Crystal  Symmetry  Method  Result
Ga$_{2}$GeLi  P4/mmm, tetragonal  PET-OMat-S (machine-learned potential)  lowest ω$_{opt}$(Γ) (< 0 if imaginary) 87.97 cm-1
CdMg$_{2}$O$_{3}$  P$\bar{3}$m1, trigonal  DFT (PBEsol)  lowest ω$_{opt}$(Γ) (< 0 if imaginary) 125.6 cm-1; lattice thermal conductivity at room temperature, averaged over x, y and z 9.111 W m⁻¹ K⁻¹; phonon thermal conductivity perpendicular to the c-axis at room temperature 10.16 W m⁻¹ K⁻¹; directionally averaged lattice thermal conductivity at room temperature without isotope scattering 9.370 W m⁻¹ K⁻¹